- the aqueous equilibrium HCO3⁻ ⇌ CO3²⁻ + H⁺, ligand, in any protonation state: carbonate: ωB97M-V/SMD//B3LYP-D4 with 12 explicit outer waters (remark: the method's mean absolute error on like measurements is 1.1 log units) pKa at 25 °C 10.6, standard Gibbs energy of reaction at 25 °C 60.6 kJ/mol
- the aqueous equilibrium [Co(H3SiO4)(H2O)5]⁺ ⇌ [Co(H3SiO4)(OH)(H2O)4] + H⁺, ligand, in any protonation state: silicate: ωB97M-V/SMD//B3LYP-D4 with no outer waters and a literature proton hydration energy (remark: this method missed its lab check; the method's mean absolute error on like measurements is 4.1 log units) pKa at 25 °C 8.8, standard Gibbs energy of reaction at 25 °C 50.2 kJ/mol